Calculated properties

crystal  system  functional  remark  result
amorphous Ga-Zn-O with Ga:Zn = 1:5  Zn atom (bonded to 4 O; 3.39 Å from the defect) at an O vacancy (charge 0; the missing O was bonded to 1 Ga and 3 Zn; nearest metals Ga at 1.4 Å, Zn at 1.7 Å, Zn at 2.0 Å, Zn at 2.3 Å and Zn at 3.4 Å)  r²SCAN  such values missed their lab check; a learned potential made the glass  ⁶⁷Zn NMR quadrupolar coupling parameter C_Q -11.1 MHz; quadrupolar asymmetry 0.44
amorphous Ga-Zn oxide (Ga:Zn = 1:2)  Zn atom (neighbours O at 1.93, 1.96 and 2.03 Å; H at 1.60 Å; nearest metal Zn at 2.91 Å; 1.6 Å from the defect) at an O vacancy holding two H (charge 0; as two H on metals; the missing O was bonded to 4 Zn; nearest metals Zn at 1.6 Å, Zn at 1.8 Å, Zn at 2.3 Å, Zn at 2.6 Å and Zn at 3.4 Å)  r²SCAN  such values missed their lab check; a learned potential made the glass  ⁶⁷Zn NMR quadrupolar coupling parameter C_Q 27.5 MHz; quadrupolar asymmetry 0.16
amorphous In-Zn oxide (In:Zn = 1:5)  Zn atom (bonded to 4 O; 2.91 Å from the defect) at interstitial H (charge -1; as H on metal; nearest metals In at 1.8 Å, Zn at 2.7 Å, In at 2.8 Å, Zn at 2.9 Å and Zn at 2.9 Å)  LAK on r²SCAN geometries  such values missed their lab check; a learned potential made the glass; usually not the lowest form at this charge; includes a lasting rearrangement of the glass  ⁶⁷Zn NMR quadrupolar coupling parameter C_Q 7.4 MHz